DFT results

## Al(Me-amd)(C2H5) adsorbed on Al/Rh-terminated RhAl(110), Me-amd: N,N'-dimethylacetamidinate
rev-vdW-DF2 results
shortest Al–Rh bond length between adsorbate and surface: 2.44 Å
shortest aluminum-aluminum bond from adsorbate to surface: 2.97 Å
shortest N–Al bond length between adsorbate and surface: 2.19 Å
longest Al–C bond in the adsorbed species: 2.45 Å
d_max(C-C) within the adsorbate: 1.53 Å
longest Al–N bond in the adsorbed species: 2.03 Å